crystal & symmetry & functional & mixing energy relative to MgHg$_{2}$S$_{3}$ and MgHg$_{2}$Se$_{3}$ in the Cm structure [meV/atom] \\
\hline
MgHg2Se2S & P1 & LDA & 0.420 \\
Mg$_{2}$Hg$_{4}$SeS$_{5}$ & P1 & r2SCAN+rVV10+SOC & 5.720 \\